Compound; Symmetry; System; Theory; Remark; Result
Cd₂Cl₃I₃; C2; under biaxial strain of +2% in the (001) plane; PET-OMAD-S (machine-learned potential); doubtful: it relaxed to a cell whose proportions differ from the given one's by over 8%; "energy relative to the unstrained cell 0.462 meV/atom; mean in-plane stress, positive in tension 0.084 GPa"
YAP (yttrium orthoaluminate); -; under biaxial strain of -1.6% in the (001) plane; GGA-PBEsol; -; "energy relative to the unstrained cell 5.993 meV/atom; mean in-plane stress, positive in tension -6.047 GPa"
Al₂MgO₆Ti; R3; uniaxial strain ∥ [0001]: -2.4%; GGA-PBEsol; -; "energy relative to the unstrained cell 5.024 meV/atom; uniaxial stress, positive in tension -7.173 GPa"
Sn3GeO8; P-4m2; -2% biaxial strain in the (110) plane; GGA-PBEsol; -; "energy relative to the unstrained cell 6.235 meV/atom; mean in-plane stress, positive in tension -3.879 GPa"
K₂Rb₂SSe; Pmn2₁; under biaxial strain of +1% in the (010) plane; PET-OMat-S (machine-learned potential); -; "energy relative to the unstrained cell 0.778 meV/atom; mean in-plane stress, positive in tension 0.337 GPa"
beryllium selenide; P4/nmm; uniaxial strain ∥ [100]: +1%; LDA; -; "energy relative to the unstrained cell 0.640 meV/atom; uniaxial stress, positive in tension 1.260 GPa"
FeSi-type GeRu; -; under biaxial strain of +1.5% in the (111) plane; PET-OMat-S (machine-learned potential); -; "energy relative to the unstrained cell 6.374 meV/atom; mean in-plane stress, positive in tension 4.606 GPa"
Cd₃Mg₂S₃Te₂; R3m; uniaxial strain ∥ [112̄0]: +1.6%; GGA-PBEsol; -; "energy relative to the unstrained cell 0.961 meV/atom; uniaxial stress, positive in tension 0.694 GPa"
H₆IrLa; R3̄m; under biaxial strain of +1.2% in the (112̄0) plane; MACE-MPA-0 (machine-learned potential); -; "energy relative to the unstrained cell 1.200 meV/atom; mean in-plane stress, positive in tension 1.669 GPa"
Bi₂Na₂O₂SSe; P4mm; uniaxial strain ∥ [001]: +1.5%; r²SCAN; -; "energy relative to the unstrained cell 1.040 meV/atom; uniaxial stress, positive in tension 1.162 GPa"
SiTaZr; I4/mmm; shear strain of +4.5% between the [001] and [100] directions; PET-MAD-S 1.6 (machine-learned potential); -; "energy relative to the unstrained cell 9.057 meV/atom; shear stress 3.615 GPa"
kesterite copper zinc germanium sulfide; -; under biaxial strain of +1% in the (100) plane; GGA-PBEsol; -; "energy relative to the unstrained cell 1.134 meV/atom; mean in-plane stress, positive in tension 0.994 GPa"